Calculated properties

PBEsol ΔSCF on r2SCAN+rVV10 geometries predicts that a Si atom (in SiH3; bonded to 3 H, and to O of the surface) of reacted SiH4 (split into SiH3 (on O) and H (on Si)) on dried non-crystalline SiO2 with strained, surface-exposed Si and free OH at an areal density of 1.4 nm⁻² (coverage 0.69 × 10¹⁴ cm⁻²) (remark: its lab check passed, but had no case like this; one small patch, and a learned potential made the glass; the surface is metastable, as it has a lower form; other products may be lower) has a Si 2p3/2 core ionization energy (relative to the vacuum level of the surface with no adsorbate, calibrated using one experimental peak) of 107.61 eV and a Si 2p3/2 chemical shift referenced to the substrate's own Si 2p3/2 line of -0.96 eV.
r2SCAN ΔSCF on r2SCAN+rVV10 geometries gives a surface Si atom (bonded to H and 2 Si, and to O of the adsorbate; level with the adsorbate-free surface's top heavy atom) beside reacted SOCl2 (split into ClOS (on Si) and Cl (on Si)) on Si(100)-(2×1), with one H on each dimer atom (coverage 0.85 per nm²) (remark: its lab check passed, but had no case like this; other products may be lower) a Si 2p3/2 core ionization energy (relative to the vacuum level of the surface with no adsorbate, calibrated using one experimental peak) of 104.96 eV, a Si 2p3/2 chemical shift referenced to the substrate's own Si 2p3/2 line of 1.11 eV, an initial-state term of ΔEB(Si 2p3/2) relative to the substrate line of 0.56 eV and a ΔBE_final(Si 2p3/2) vs. substrate peak of 0.55 eV.